DFT results

We ran RPBE//r2SCAN+rVV10 on the etch step *RuO3 + *Cl → RuO3Cl(g) (the Ru is an adatom, and takes Cl from the terrace) on Cl-covered Ru(0001) (6.0 Cl atoms per nm² on the terrace) (1.01 nm² cell) (remark: not checked against measurements) and found that its reaction energy (to the adsorbed product in its lowest form found) is 0.11 eV.
We ran RPBE//rev-vdW-DF2 on *CH3C(CH)CH2 → *CH3C(CH)CH + *H over Mo(110) (remark: not checked against measurements) and found that its reaction energy (each species adsorbed separately) is -0.41 eV.
We ran HSE06-D3(BJ)//r2SCAN+rVV10 on the reaction O-[C3H9Si]* + Hf(OiPr)4 → O-Hf(OiPr)3* + [C3H9Si]OiPr (Hf(OiPr)4 = tetraisopropoxohafnium) at a full inhibitor layer of (dimethylamino)trimethylsilane (bound by SiMe3(NMe2) + H* → SiC3H9* + C2H7N; 2.8 per nm²) on amorphous SiO2 with 4.1 OH per nm² (1.45 nm² cell) (remark: not checked against measurements; one patch of a glass that a learned potential made; the slab has a lower form) and found that its reaction energy (from the separated reactants to the adsorbed products) is -0.68 eV.